DFT results

1. Sc2(CN2)3 (scandium carbodiimide) in R-3c, O replacing N, at the chemical potentials of the host's decomposition phases: r2SCAN with HSE06 band edges formation energy with Fermi level at valence band top (charge +1) -0.41 eV, formation energy with Fermi level at valence band top (charge 0) 3.03 eV, formation energy with Fermi level at valence band top (charge -1) 5.88 eV